First-principles data

A tantalum-for-germanium substitution in zinc-blende GeSi (ordered model, charge -1, 2 unpaired electrons) was studied in DFT-r2SCAN, where its shortest Ta–Si distance around Ta (×4) equals 2.49 Å and its spring constant along the Ta–Si axis for each of the 4 nearest Si atoms equals 10.0 eV/Å². A substitutional tantalum atom in diamond cubic silicon (neutral, 1 unpaired electron) was studied in DFT-r2SCAN (remark: rough, as its electronic state depends on the k-points), where its shortest Ta–Si distance around Ta (×4) equals 2.50 Å.